DFT results

Q: What does rev-vdW-DF2 give for Hf(CH3NCH2)(ads) → Hf(ads) + CH3NCH2(ads) on HfSi(210) (b < c < a), Si termination (remark: this method missed its lab check; the saddle has no imaginary mode on a rigid slab)?
A: The forward activation barrier from the adsorbed reactant is 1.27 eV.

Q: What does optB88-vdW//rev-vdW-DF2 give for the reaction Rh(CH2CHCH2)(CO)2* → Rh(CO)2* + CH2CHCH2* on Rh(211) precovered with 11.2 H per nm² (1.07 nm² cell) (remark: the same calculation in rev-vdW-DF2 missed its lab check on clean surfaces' barriers)?
A: The forward activation barrier from the adsorbed reactant is 0.35 eV and the apparent activation energy relative to the gas-phase reactant is -2.77 eV.

Q: What does RPBE//rev-vdW-DF2 give for the reaction MoO2Cl2* → MoOCl2* + O* on Mo(110) precovered with 14.3 Al per nm² (1.12 nm² cell) (remark: it may split as it lands)?
A: The forward activation barrier from the adsorbed reactant is 0.50 eV.

Task: estimate the optB88-vdW//rev-vdW-DF2 result for the reaction Ti(N(CH3)2)3(Cp)* → Ti(N(CH3)2)3* + (Cp)* on Si-terminated C54-TiSi2(111) precovered with 3.3 N(CH3)2 per nm² (1.82 nm² cell) (remark: the same calculation in rev-vdW-DF2 missed its lab check on clean surfaces' barriers).
Answer: forward activation barrier from the adsorbed reactant 2.28 eV and apparent activation energy relative to the gas-phase reactant 1.32 eV

Task: estimate the r2SCAN+rVV10//rev-vdW-DF2 result for the reaction CHCHCCO* → CHCHC* + CO* on Ir(100) (remark: the same calculation in rev-vdW-DF2 missed its lab check).
Answer: forward activation barrier from the adsorbed reactant 0.41 eV

Q: What does r2SCAN+rVV10//rev-vdW-DF2 give for the decomposition of surface-bound CH2CCHC to surface-bound CH2C and CHC on aluminum-terminated Ni2Al3(10-11) (remark: the same calculation in rev-vdW-DF2 missed its lab check)?
A: The forward activation barrier from the adsorbed reactant is 1.66 eV.

Q: What does optB88-vdW//rev-vdW-DF2 give for the Hf(HCl)(NH)Cl* fragmentation step giving Hf(NH)Cl* + HCl* on a HfN(100) slab with an Hf/N mixed termination (remark: the same calculation in rev-vdW-DF2 missed its lab check; freeing the products takes more than this barrier; a reactant or product has no intact minimum; further bonds break past the saddle)?
A: The forward activation barrier from the adsorbed reactant is 0.17 eV.

Task: estimate the optB88-vdW//rev-vdW-DF2 result for the reaction Si2Cl6* → 2 SiCl3* on Si-terminated PtSi(011) (axes b < a < c) precovered with 5.7 Cl per nm² (1.58 nm² cell) (remark: the same calculation in rev-vdW-DF2 missed its lab check on clean surfaces' barriers; the surface itself rearranges; the layer rearranges into a higher form than its reference, and a lower one may exist; a lower path, on which other bonds change too, may exist).
Answer: forward activation barrier from the adsorbed reactant 3.76 eV

Task: estimate the r2SCAN+rVV10//rev-vdW-DF2 result for Al(CH3CH(CH2)CH3)2(EtCp)* → Al(CH3CH(CH2)CH3)2* + EtCp* on the Al-terminated (100) surface of NiAl (remark: the same calculation in rev-vdW-DF2 missed its lab check; a bond is so stretched that an adsorbate may be little more than its pieces; an adsorbate's ring lies on the surface, and has nearly left its metal; the path may not begin at the reactant's pose; further bonds break past the saddle).
Answer: forward activation barrier from the adsorbed reactant 0.59 eV

Q: What does r2SCAN+rVV10//rev-vdW-DF2 give for the reaction CH3O* → CH3* + O* on Al/Ru-terminated RuAl(110) (remark: the same calculation in rev-vdW-DF2 missed its lab check; the slab's lower magnetic state isn't used)?
A: The forward activation barrier from the adsorbed reactant is 1.11 eV.

Q: What does optB88-vdW//rev-vdW-DF2 give for the reaction Ni(CH2CHCH2)(Cp)* → Ni(CH2CHCH2)* + (Cp)* on Ni-terminated δ-Ni2Si(100) (axes b < a < c) precovered with 1.9 CH2CHCH2 per nm² (surface cell area 1.05 nm²) (remark: the same calculation in rev-vdW-DF2 missed its lab check on clean surfaces' barriers; the layer rearranges into a higher form than its reference, and a lower one may exist; an adsorbate's ring lies on the surface, and has nearly left its metal)?
A: The forward activation barrier from the adsorbed reactant is 0.18 eV.

Q: What does rev-vdW-DF2 give for the reaction SiH3CH3* → CH3* + SiH3* on Si-terminated CoSi2(111) precovered with 2.7 Me-amd per nm² (1.49 nm² cell, Me-amd: N,N'-dimethylacetamidinate) (remark: this method missed its lab check on clean surfaces' barriers; the layer rearranges into a lower form than its reference; the layer has a lower arrangement that the search missed; counts from the reactant's rearranged layer; the top may be too high, as its layer is in a higher form than the reactant's; the barrier may be too low, as DFT didn't follow the whole path)?
A: The forward activation barrier from the adsorbed reactant is 2.10 eV.

Q: What does RPBE//rev-vdW-DF2 give for the decomposition of ZrBr* to Zr* and Br* on Si-terminated ZrSi2(021) (c < a < b)?
A: The forward activation barrier from the adsorbed reactant is 1.42 eV.

Task: estimate the rev-vdW-DF2 result for the reaction Cu(dmap)2* → Cu(CH3N(CH3)CH2C(CH3)O)(dmap)* + H* on Al-terminated θ-CuAl2(001) precovered with 16.4 H per nm² (1.83 nm² cell, dmap: 1-dimethylamino-2-propoxide) (remark: this method missed its lab check on clean surfaces' barriers; the surface itself rearranges; a bond is so stretched that an adsorbate may be little more than its pieces; the layer rearranges into a higher form than its reference, and a lower one may exist; an adsorbed state may be short-lived; it may split as it lands; the saddle has no imaginary mode on a rigid slab; may include a further rebuilding of the surface).
Answer: forward activation barrier from the adsorbed reactant 1.99 eV

Q: What does RPBE//rev-vdW-DF2 give for the loss of one H atom from adsorbed CH3C(CH)O to the Pt(111) surface, leaving CH3C(C)O* and H*?
A: The forward activation barrier from the adsorbed reactant is 0.66 eV.

Q: What does rev-vdW-DF2 give for the reaction Ni(iPr-dad)2* → Ni(iPr-dad)* + iPr-dad* on Ni/Si-terminated NiSi(111) precovered with 0.6 iPr-dad per nm² (1.54 nm² cell, iPr-dad: 1,4-diisopropyl-1,4-diazabutadiene) (remark: this method missed its lab check on clean surfaces' barriers; the layer rearranges into a higher form than its reference, and a lower one may exist; DFT didn't follow the whole path)?
A: The forward activation barrier from the adsorbed reactant is 0.50 eV.